Computed values

[r2SCAN+rVV10] ZrO2 + 12.5 at.% Y (cation basis), orthorhombic Pbca, antipolar, with 3.12% of O sites empty to balance the dopant charge, epitaxially strained to the (111) plane of the polar phase at +2% biaxial strain, in its own lowest-energy orientation, single Zr28Y4O62 SQS (remark: not checked against measurements): smallest pseudocubic lattice constant = 5.130 angstrom, bpc (apc ≤ bpc ≤ cpc) = 5.187 angstrom, longest cell edge in the pseudocubic setting = 5.294 angstrom
[r2SCAN meta-GGA] vacancy-compensated Gd-doped Pca2₁ HfO2, Gd on 6.25% of cation sites and vacancies on 1.56% of O sites, epitaxially strained to the (111) plane of the polar phase at +2% biaxial strain, in its own lowest-energy orientation, single Hf30Gd2O63 SQS (remark: not checked against measurements): smallest pseudocubic lattice constant = 5.095 angstrom, bpc (apc ≤ bpc ≤ cpc) = 5.123 angstrom, longest cell edge in the pseudocubic setting = 5.312 angstrom
[DFT (PBEsol)] La/H co-doped ZrO2 (antipolar o-phase, Pbca, 3.12% La on cation sites, 1.56% H on anion sites), stress-free, Zr31LaO63H SQS supercell, one configuration (remark: not checked against measurements): smallest pseudocubic lattice constant = 5.039 angstrom, bpc (apc ≤ bpc ≤ cpc) = 5.089 angstrom, longest cell edge in the pseudocubic setting = 5.257 angstrom
[HSE06 hybrid DFT] m-phase ZrO2 (P21/c) containing strontium at 6.25% and tungsten at 6.25% of all cations, stress-free, Zr28Sr2W2O64 SQS supercell, one configuration (remark: not checked against measurements): smallest pseudocubic lattice constant = 5.175 angstrom, bpc (apc ≤ bpc ≤ cpc) = 5.210 angstrom, longest cell edge in the pseudocubic setting = 5.356 angstrom
[DFT-LDA] Hf0.75Zr0.25O2 + 6.25 at.% Gd (cation basis), orthorhombic Pbca, antipolar, with 1.56% of O sites empty to balance the dopant charge, stress-free, Hf23Zr7Gd2O63 SQS supercell, one configuration (remark: not checked against measurements): smallest pseudocubic lattice constant = 4.992 angstrom, bpc (apc ≤ bpc ≤ cpc) = 5.033 angstrom, longest cell edge in the pseudocubic setting = 5.201 angstrom
[r2SCAN meta-GGA] orthorhombic ZrO2 (space group Pbca, antipolar), lattice-matched to the polar phase's (011) plane under +3% biaxial strain, in its own preferred orientation by energy (remark: not checked against measurements): smallest pseudocubic lattice constant = 5.050 angstrom, bpc (apc ≤ bpc ≤ cpc) = 5.127 angstrom, longest cell edge in the pseudocubic setting = 5.445 angstrom
[r2SCAN+rVV10] antipolar orthorhombic (Pbca) ZrO2 with La on 6.25% of the cation sites and F on 3.12% of the anion sites, stress-free, one quasi-random Zr30La2O62F2 cell (remark: not checked against measurements): smallest pseudocubic lattice constant = 5.082 angstrom, bpc (apc ≤ bpc ≤ cpc) = 5.134 angstrom, longest cell edge in the pseudocubic setting = 5.283 angstrom
[DFT-LDA] antipolar orthorhombic (Pbca) Hf0.5Zr0.5O2 with La on 12.5% of the cation sites and compensating vacancies on 3.12% of the O sites, clamped to the polar phase's (001) plane at 0% biaxial strain, in its own lowest orientation, one quasi-random Hf14Zr14La4O62 cell (remark: not checked against measurements): smallest pseudocubic lattice constant = 5.067 angstrom, bpc (apc ≤ bpc ≤ cpc) = 5.099 angstrom, longest cell edge in the pseudocubic setting = 5.228 angstrom